With B2GP-PLYP-D3(BJ)//ωB97X-D3(BJ), we obtain for the gas-phase dissociative ionization e⁻ + AlH3(NMe3) → AlH3 + NMe3⁺ + 2 e⁻ (remark: not checked against measurements) a thermodynamic threshold energy at 0 K of 9.08 eV.